DFT results

Compound; Symmetry; System; Theory; Electron affinity [eV]
tetragonal Al5As4Sb (100) surface; I-4m2; 4.1 Å slab; HSE06 hybrid DFT; 3.45
rock-salt yttrium(III) nitride (001) surface; Fm-3m; 22.1 Å slab; SCAN; 2.81